Simulation summary

Pd2Ta3(01-12) surface (R-3m) / r2SCAN+rVV10 / E_surf 2.4 J/m2
VDy2O5 (Pnma) / PBEsol+U, on the structure from r2SCAN+U, of the electrons alone, at long wavelengths / optical refractive index 2.151 / birefringence 0.024
Hf5Sc5Ge6(100) surface (Amm2) / r²SCAN / E_surf 1.6 J/m2
BaZnBO3F (P-6), carriers: both / HSE06 / HSE06 conduction-band effective mass in the light-mass direction 0.48 mₑ / maximum eigenvalue of the electron effective mass tensor at the HSE06 level 0.51 mₑ / HSE06 electron DOS mass 0.49 mₑ / assured electron density-of-states effective mass (HSE06) 0.49 mₑ / electron Fermi-surface complexity factor calculated with the HSE06 hybrid functional 1 / assured N_v*K* for electrons (HSE06) 1